ordered K0.875Li0.125ScCl2F2 (Fmm2, #42), treated as non-magnetic / r2SCAN meta-GGA / D_calc 2.38 g/cc / atomization energy per atom 4.74 eV/atom
barium hexafluoronickelate(IV) (R-3m, #166) / r2SCAN+U / D_calc 4.78 g/cc / decomposition energy (negative if stable) -99 meV/atom
LiBiO3 (R-3) / r2SCAN+rVV10 / D_calc 7.19 g/cc / decomposition energy (negative if stable) 52 meV/atom / atomization energy per atom 3.89 eV/atom
ordered Hf0.5Ti0.5 (P-6m2, #187) / r2SCAN+rVV10 / D_calc 9.52 g/cc / decomposition energy (negative if stable) 64 meV/atom / atomization energy per atom 5.74 eV/atom / density of states at the Fermi level 0.74 per eV per atom